Si(110), with one H on each top Si atom versus amorphous SiO2 with 4.1 OH per nm², initial uptake of bis(cyclopentadienyl)ruthenium with no inhibitor, precursor at 10 Pa by transition-state theory on optB88-vdW//r2SCAN+rVV10 (no better than guessing on published processes) (remark: r2SCAN+rVV10 missed its lab check on sticking probabilities; first steps on ideal surfaces, not a film's selectivity; one patch of a glass that a learned potential made; the slab has a lower form; this approach missed its lab check on selectivity) -> log10 of the H/Si(110)-to-SiO2 uptake rate ratio at 150 °C -9.1, log10 of the H/Si(110)-to-SiO2 uptake rate ratio at 250 °C -8.0, log10 of the H/Si(110)-to-SiO2 uptake rate ratio at 350 °C -7.3
amorphous HfO2 with 6.7 OH per nm², reaction [C3H4F3S]* + HfCl4 → Cl* + [C3H4F3S]HfCl3 at a full inhibitor layer of CF3C2H4SH (bound by CF3C2H4SH + OH* → C3H4SF3* + H2O; 3.3 per nm²), less one molecule per cell,, 1.19 nm² cell by r2SCAN+rVV10 (remark: not checked against measurements; from a constrained structure, not a true saddle; one patch of a glass that a learned potential made; the constraint may raise the top; the products lie above the transition state) -> transition-state energy relative to the separated reactants 0.03 eV
amorphous SiO2 with 4.1 OH/nm², reaction O-H* + NiCp2 → O-Ni(C5H5)* + CpH (NiCp2 = bis(cyclopentadienyl)nickel) at a full inhibitor layer of (dimethylamino)trimethylsilane (bound by SiMe3(NMe2) + H* → SiC3H9* + C2H7N; 2.8 per nm²), 1.45 nm² supercell, gas pressure 10 Pa by transition-state theory on r2SCAN+rVV10 (remark: not checked against measurements; one patch of a glass that a learned potential made; the slab has a lower form; with estimated vibrations) -> Arrhenius activation energy of the surface reaction starting from the adsorbed state at 250 °C 2.64 eV, log10 of the prefactor of the reaction from the adsorbed state in s⁻¹ at 250 °C 12.3, log10 k_fwd (k_fwd in s⁻¹, adsorbed reactant) at 250 °C -13.1, log10(k_−1/s⁻¹) for the reverse step at 250 °C 5.3, log10 of the reactive sticking probability at 250 °C -25.1
amorphous Al2O3 with 7.2 OH per nm², reaction [C6H6N]* + ZnEt2 → Et* + [C6H6N]ZnEt (ZnEt2 = diethylzinc) at a full inhibitor layer of aniline (bound by aniline + OH* → C6H6N* + H2O; 4.5 per nm²), 1.11 nm² cell by r2SCAN+rVV10 (remark: one patch of a glass that a learned potential made; the slab has a lower form) -> transition-state Bader charge of the reacting Al atom 2.53 e, transition-state Bader charge of the reacting N atom -1.43 e, transition-state Bader charge of the reacting Zn atom 0.94 e, transition-state Bader charge of the reacting C atom -0.70 e
4H-SiC(0001), with one OH on each top Si atom, reaction O-H* + Mo(PhEt)2 → O-Mo(PhEt)(PhEt·H)* (Mo(PhEt)2 = bis(ethylbenzene)molybdenum), 0.98 nm² cell, gas at 10 Pa by transition-state theory on r2SCAN+rVV10 (remark: this method missed its lab check on sticking probabilities; a lower path may exist; an electron probably moves on adsorption; crowded by its periodic images; on the hexagonally stacked one of this polytype's two terraces; the path runs on past a lower product; the product can fall back, so it assumes a further step that takes 1 s; with estimated vibrations) -> log10 of the site-normalized net reaction rate in s⁻¹ at 150 °C, with competing channels neglected -29.5, log10 of the site-normalized net reaction rate in s⁻¹ at 250 °C, with competing channels neglected -26.5, log10 of the site-normalized net reaction rate in s⁻¹ at 350 °C, with competing channels neglected -24.5, log10 of the site-normalized net reaction rate in s⁻¹ at 450 °C, with competing channels neglected -23.0
clean Cu(111) surface, reaction CoCp(CO)2 → Co(C5H5)(CO)* + CO* (CoCp(CO)2 = dicarbonyl(cyclopentadienyl)cobalt) at a full inhibitor layer of acetic acid (bound by AcOH → C2H3O2* + ½ H2; 6.7 per nm²), less one molecule per cell,, 1.48 nm² supercell, gas pressure 10 Pa by transition-state theory on rev-vdW-DF2//r2SCAN+rVV10 (remark: not checked against measurements; the inhibitors move aside, over an unknown barrier; the product can fall back, so it assumes a further step that takes 1 s; with estimated vibrations) -> log10 of the site-normalized net reaction rate in s⁻¹ at 150 °C, with competing channels neglected -26.4, log10 of the site-normalized net reaction rate in s⁻¹ at 250 °C, with competing channels neglected -23.9, log10 of the site-normalized net reaction rate in s⁻¹ at 350 °C, with competing channels neglected -22.1
clean Ru(0001) surface, reaction C4H10N* → C4H9N + H* at a full inhibitor layer of butylamine (bound by BuNH2 → C4H10N* + ½ H2; 2.5 per nm²), lateral cell area: 1.57 nm² by RPBE//r2SCAN+rVV10 (remark: r2SCAN+rVV10 missed its lab check on layers' densities and losses) -> Ea 0.84 eV, energy of reaction to the adsorbed products 0.06 eV, ΔEr (gaseous product desorbed) -0.01 eV, byproduct desorption energy, E_des -0.07 eV
clean Ta(110) surface, reaction MoF6 → MoF4* + F* + F* (in which further bonds part too), lateral cell area: 1.23 nm² by r2SCAN+rVV10 (remark: this method missed its lab check on barriers; a higher saddle may lie on the way; a lower path may exist; from a constrained structure, not a true saddle; its electronic state is in doubt; other bonds change too; the adsorbed molecule has a nearly broken bond; the path was followed in a higher electronic state) -> surface reaction barrier starting from the adsorbed state 0.01 eV
bare Mo(110), MoF6 adsorbed on a full inhibitor layer of 3-hexyne (bound by hexyne → C6H9* + ½ H2; 3.3 per nm²), 1.54 nm² cell by r2SCAN+rVV10 (remark: it binds more strongly between the inhibitors; the adsorbed precursor is ionized, so this holds only at about one per cell) -> minimum interatomic distance between F of the adsorbed molecule and H of the inhibitor layer 2.32 angstrom, elevation of the precursor's Mo above the highest non-hydrogen atom of the undisturbed layer 2.1 angstrom, net Bader charge of the adsorbed molecule -0.78 e
clean (010) surface of orthorhombic NiSi (Pnma, b < a and b < c), reaction Hf(NMe2)4 → Hf(NMe2)3* + NMe2* (with further changes of bonds; Hf(NMe2)4 = tetrakis(dimethylamido)hafnium), lateral cell area: 1.13 nm² by rev-vdW-DF2//r2SCAN+rVV10 (remark: r2SCAN+rVV10 missed its lab check on barriers; a lower path may exist; crowded by its periodic images; other bonds change too; the slab has a lower form) -> surface reaction barrier starting from the adsorbed state 1.01 eV, transition-state energy relative to the separated reactants -2.03 eV
bare tetragonal W2N(001), of the β-Mo2N type, bis(ethylcyclopentadienyl)ruthenium adsorbed on a full inhibitor layer of (dimethylamino)trimethylsilane (bound by SiMe3(NMe2) → SiC5H14N* + ½ H2; 2.0 per nm²), less one molecule per cell,, 1.46 nm² cell, gas at 10 Pa by transition-state theory on rev-vdW-DF2//r2SCAN+rVV10 (remark: not checked against measurements; its electronic state is in doubt; the slab has a lower form; with estimated vibrations) -> log10(equilibrium coverage) of the molecularly adsorbed species at 250 °C, as a fraction of sites and with reactions neglected -5.9
amorphous MoO3 with 4.1 OH/nm² (model of the native oxide on Mo), reaction O-H* + Ru(tmm)(CO)3 → O-Ru(CO)3(tmm·H)* (Ru(tmm)(CO)3 = tricarbonyl(trimethylenemethane)ruthenium) at a full inhibitor layer of butanethiol (bound by BuSH + OH* → C4H9S* + H2O; 4.1 per nm²), less one molecule per cell,, lateral cell area: 1.46 nm² by HSE06-D3(BJ)//r2SCAN+rVV10 (remark: not checked against measurements; one patch of a glass that a learned potential made) -> reaction energy from the separated reactants to the adsorbed products -0.21 eV